At the PBEsol level, Au impurity in Cu at 410 °C and −0.9 GPa (remark: positive pressure is hydrostatic tension) shows a ΔV_rel(solute) of 6.63 Å³ and a jump-rate prefactor of 2.92 THz.